We ran transition-state theory on r²SCAN+rVV10 on the reaction MoO2Cl2 → MoO2Cl2* (between the inhibitors) at a full inhibitor layer of hexafluoroacetylacetone (enol) (bound by Hhfac → C5HO2F6* + ½ H2; 2.6 per nm²) on clean (110) facet of Mo (surface cell area 1.54 nm², p = 10 Pa) (remark: not checked against measurements; from a constrained structure, not a true saddle; the inhibitors move aside, over an unknown barrier; the top may be a constrained point on the way into the layer; with estimated vibrations) and found that its log10(r$_{net}$ / s⁻¹) per site at 250 °C, competing reactions neglected is -6.9, its log10(r$_{net}$ / s⁻¹) per site at 400 °C, competing reactions neglected is -5.5 and its log10(r$_{net}$ / s⁻¹) per site at 550 °C, competing reactions neglected is -4.5.
We ran ωB97X-D3(BJ) on the pre-reaction complex of the gas-phase ligand exchange CuCl + SiH(CH$_{3}$)$_{3}$ → CuH + SiCl(CH$_{3}$)$_{3}$ (spin singlet) and found that its entropy relative to the separated reactants at 298 K and 1 bar is -131.7 J/(mol K), its Cu–Si distance for the extra bond between the two reactants is 2.48 Å, its Mayer bond order for the additional inter-reactant Cu-Si bond is 0.39 and its Hirshfeld fragment charge (first reactant) is -0.14 e.